Simulation summary

r2SCAN+SOC gives TaPt [#123] an energy of formation of -0.69 eV/atom.
r²SCAN predicts that a neutral Pd-on-Si antisite (site 3 of 4) in Hf₂PdNiSi₄ [#6] (supercell size: 32 atoms, reference: pure elements) has a defect formation energy of 0.26 eV.
r²SCAN predicts that Hf₂CrMn₃ [#166] (remark: doubtful) has a density of states within about 0.4 eV of the Fermi level of 0.592 states/eV per atom, a spin polarisation near the Fermi level of 13.78 % and a largest spin moment on one atom of 2.062 μB.
HSE predicts that a neutral vacancy on the C sublattice (site 2 of 3) in Sc₈C₅ [#12] (26-atom cell, Sc-rich growth conditions) (remark: doubtful: it includes the strain energy of another functional's geometry) has a defect formation energy of 0.34 eV.
SevenNet-0 (machine-learned potential) gives CsTiSe2 [C2/c] a volume of 37.5 Å³/atom.
r2SCAN+SOC predicts that MoPd₇(100) [#139] (slab thickness = 9.7 Å) has a work function of 4.84 eV.
rev-vdW-DF2 gives a neutral Y interstitial in YPt3P [Pm] (30-atom cell) a density of states within about 0.4 eV of the Fermi level of 0.396 states/eV per atom.
N12 predicts that a (010) film of RbCo3O6 (about 13 Å thick (on the ordered crystal's own axes), with Rh for the outermost Co) has a work function of 4.58 eV.
r²SCAN predicts that B2 KF has a lattice constant a of 3.178 Å.
HSE gives NaO(010) [#71] (slab thickness = 9.7 Å) a surface energy of 0.50 J/m2.
SG4 predicts that P substituting for Te (next to 1 Al) in LaAlTe2 [Pm] (1 in 12) has a substitution energy of 0.62 eV.
HSE gives TlSe-type InGaTe₂ (remark: doubtful: it includes the strain energy of another functional's geometry) an energy of formation of -0.37 eV/atom.
HLE17 predicts that SrAuBi(112̄0) [#187] (slab thickness = 14.3 Å) has a computed band gap of 0.00 eV.
r2SCAN+rVV10 predicts that Zn substituting for Cu in stannite Cu₂HgSnTe₄ (1 out of 8) has a substitution energy of -0.20 eV.
BLYP gives a neutral B interstitial in Ta3Cr [P4/mmm] (32-atom cell) a density of states within about 0.4 eV of the Fermi level of 1.058 states/eV per atom.
r²SCAN predicts that Mg₃Zr [#123] has a density of states within about 0.4 eV of the Fermi level of 0.560 states/eV per atom.